Computed values

MnCuCs2Cl6 [C2/m] by r2SCANh => theoretical bandgap energy 1.3 eV
Al3YN4 [P-43m] by r²SCAN => cell volume per atom 12 Å³/atom
C18S2F10 [P-1] by GW (G0W0@r2SCAN) => theoretical bandgap energy 4.0 eV
AlGaO3 [R32] by r²SCAN => formation energy per atom -2.7 eV/atom